First-principles data

formula; space group; theory; remark; result
CaNbF7; Pmmn; hybrid DFT (HSE06); -; theoretical band-gap energy 6.84 eV
half-Heusler TiRhSb; F-43m; r2SCAN+rVV10; -; bulk modulus B 159 GPa
ScZr3S6; C2/m; DFT (r2SCAN); -; "D_calc 4.09 g/cm³; energy relative to competing phases 9 meV/atom; crystal binding energy relative to isolated atoms 5.82 eV/atom; total DOS at the Fermi energy 0.48 per eV per atom"
CsZnAsSe4; I-4; DFT (r2SCAN); -; "D_calc 4.27 g/cm³; crystal binding energy relative to isolated atoms 2.80 eV/atom"
Co3O4; C2/m; r2SCAN+U+rVV10; the magnetic order is undecided; magnetic moment 0.00 μ_B/atom
Cs3Mo2HBr8; Cm; r2SCAN+U+rVV10; -; "D_calc 4.44 g/cm³; energy relative to competing phases 43 meV/atom"
GdNiCuZnGa2; Cmcm; r2SCAN+rVV10; -; formation energy -0.38 eV/atom
strontium magnesium niobate; P-3m1; derived from the RPA on formation and cohesion (on PBEsol's orbitals); -; RPA formation energy per O atom -5.22 eV